First-principles data

compound; symmetry; method; least direct gap by G0W0 from r2SCAN [eV]; excess of the least direct gap over the band gap by G0W0 from r2SCAN [eV]
KBePO4; Pna21; G0W0@r²SCAN; 8.89; 0.00